Computed values

With rev-vdW-DF2//r2SCAN+rVV10, we obtain for the reaction MoO2Cl2 → MoO2Cl* + Cl* at a full inhibitor layer of trimethoxy(propyl)silane (bound by Si(nPr)(OMe)3 → SiC6H15O3* + ½ H2; 1.9 per nm²) on bare ruthenium(0001) (1.57 nm² cell) (remark: not checked against measurements; the inhibitors move aside, over an unknown barrier) a ΔE_rxn (separated reactants → adsorbed products) of -2.41 eV.